According to r2SCAN on HSE06 geometries, Pd on a lattice site (Pd(Si)) in silicon (charge -1, spin 1/2, about C1 symmetry, nucleus: Pd with 4 Si at 2.31 to 2.36 Å, part of the defect and with the most spin) (remark: not the lowest state that a search found; the ground state is unsure) has a net spin on the atom (in its Voronoi cell) of 0.205 electrons.